DFT results

compound & symmetry & case & theory & remark & result \\
\hline
mikasaite (Fe$_2$S$_3$O$_{12}$) & - & - & DFT-PBEsol & - & net moment 0.59 μB/atom \\
Sr$_4$ScNbSe$_8$ & C2/m & - & revTPSS & doubtful: it includes the strain energy of another functional's geometry & energy of formation -1.60 eV/atom \\
SnGeSb$_2$Te$_5$ & R3m & (0001) in-plane biaxial strain of -1.2% & vdW-DF-cx & - & calculated band gap 0.00 eV \\
ZnMnSSe & R3m & - & DFT (LDA) & not the ground state; doubtful: it includes the strain energy of another functional's geometry & energy of formation -0.29 eV/atom \\